DFT results

Q: What does HISS give for Zn-site Hg (Hg_Zn) in ZrCo2Zn (P4/mmm) (1 out of 8)?
A: The average DOS within approximately ±0.4 eV of the Fermi level is 0.170 states/eV per atom.

Q: What does HSE06 give for Pd substituting for Ir (site 3 of 4) in Hf2ZrIr9 (P4/mmm) (11.1% Pd)?
A: The average DOS within approximately ±0.4 eV of the Fermi level is 0.455 states/eV per atom.